Simulation summary

DFT-PBEsol gives anatase TiO2 co-doped with 1 Y on Ti and 1 Cl on O sites per 16 formula units (lowest arrangement found, stress-free, space group Pm, the ideal anatase cell's axes a ≤ b, single domain at 0 K and fixed strain) (remark: the same calculation in r2SCAN+rVV10 missed its lab check; the cell is polar, so this may be a frozen ferroelectric's response) a mean static permittivity of 56.0, a static permittivity along a of 47.3, a static permittivity along b of 91.8 and a static permittivity along c of 28.9.

r2SCAN+rVV10 with PBEsol's Born charges and ε∞ predicts that a rutile TiO2 supercell (8 formula units) with 1 Zr substituting for Ti ((110) epilayer, in-plane biaxial strain 0%, space group C2/m, rutile prototype axes a ≤ b, monodomain, strain clamped, T = 0 K) (remark: this method missed its lab check; for one orientation of the dopants; undoped rutile TiO2 comes out much too soft) has a mean static permittivity of 190, a static permittivity normal to the film of 169, a static permittivity along a of 162, a static permittivity along b of 162 and a static permittivity along c of 245.

r2SCAN+rVV10 gives polar orthorhombic (Pca21) Hf0.25Zr0.75O2 with Ba on 6.25% of the cation sites and compensating vacancies on 3.12% of the O sites (stress-free, one quasi-random Zr23Hf7Ba2O62 cell) a mean static permittivity (at fixed strain) of 24.7, a static permittivity along the long axis a (at fixed strain) of 22.1, a static permittivity along b (at fixed strain) of 24.6 and a static permittivity along the polar axis c (at fixed strain) of 27.4.

DFT (r2SCAN) gives the polar Pca2₁ phase of Hf0.5Zr0.5O2 with 3.12 cat.% Mg and compensating vacancies on 1.56% of O sites ((111) film, biaxial strain ε = -2%, one quasi-random cation arrangement in a Zr16Hf15MgO63 cell) (remark: not checked against measurements) a mean static permittivity (at fixed strain) of 22.6, a static permittivity normal to the film (at fixed strain) of 24.2, a mean optical permittivity of 4.81, a static permittivity along the long axis a (at fixed strain) of 19.3, a static permittivity along b (at fixed strain) of 23.6 and a static permittivity along the polar axis c (at fixed strain) of 24.8.

DFT-PBEsol gives La,Ta-codoped polar orthorhombic Hf0.5Zr0.5O2 (Pca2₁) with 3.12% La and 3.12% Ta on the cation sites (zero stress, one Hf15Zr15LaTaO64 special quasirandom structure (SQS)) a mean static permittivity (at fixed strain) of 25.2, a static permittivity along the long axis a (at fixed strain) of 22.0, a static permittivity along b (at fixed strain) of 27.9 and a static permittivity along the polar axis c (at fixed strain) of 25.7.

DFT (r2SCAN) gives the polar Pca2₁ phase of Hf0.5Zr0.5O2 with 6.25 cat.% Ga and compensating vacancies on 1.56% of O sites ((111) film, biaxial strain ε = 0%, one quasi-random cation arrangement in a Hf15Zr15Ga2O63 cell) (remark: not checked against measurements) a mean static permittivity (at fixed strain) of 25.2, a static permittivity normal to the film (at fixed strain) of 26.2, a mean optical permittivity of 4.81, a static permittivity along the long axis a (at fixed strain) of 20.5, a static permittivity along b (at fixed strain) of 26.3 and a static permittivity along the polar axis c (at fixed strain) of 28.8.

DFT (r2SCAN) predicts that ZrO2 in the tetragonal P42/nmc structure with Nb replacing 6.25% of the cations and N replacing 3.12% of the anions (zero stress, one Zr30Nb2O62N2 special quasirandom structure (SQS)) (remark: the same calculation in r2SCAN+rVV10 missed its lab check) has a mean static permittivity (at fixed strain) of 53.7, a lowest principal static permittivity (at fixed strain) of 18.7, a middle principal static permittivity (at fixed strain) of 66.8 and a highest principal static permittivity (at fixed strain) of 75.5.

DFT-PBEsol predicts that monoclinic (P21/c) ZrO2 where Gd and Sc occupy 3.12% and 3.12% of the cation sites and compensating vacancies occupy 1.56% of the O sites (zero stress, one Zr30GdScO63 special quasirandom structure (SQS)) has a mean static permittivity (at fixed strain) of 20.4, a lowest principal static permittivity (at fixed strain) of 17.0, a middle principal static permittivity (at fixed strain) of 21.3 and a highest principal static permittivity (at fixed strain) of 23.0.